BEEF-vdW run on rhombohedral K2PdBr6 [R-3, rhombohedral] (remark: doubtful: the cell is unstable against strain in DFT) finished: elastic constant C11 = 15.63 GPa, elastic constant C12 = 10.80 GPa, elastic constant C13 = 8.94 GPa, elastic constant C33 = 18.16 GPa, elastic constant C44 = 3.92 GPa